compound & symmetry & case & functional & lattice thermal conductivity (a) [W/(m K)] & lattice thermal conductivity (b) [W/(m K)] & lattice thermal conductivity (c) [W/(m K)] \\
\hline
Mg$_{2}$In$_{2}$Se$_{5}$ & No. 164 & 300 K & r²SCAN+rVV10 & 4.9 & 4.9 & 0.94 \\